Computed values

Compound  Case  Theory  Remark  Vacuum-level shift upon adsorption (vs. the adsorbate-free surface) [eV]
OH-terminated m-ZrO2(-111) (4.5 bridging OH nm⁻²)  intact adsorbed (3-aminopropyl)triethoxysilane, 0.75 nm⁻² coverage  r²SCAN on r²SCAN+rVV10 geometries  a bond of the surface opens  -0.90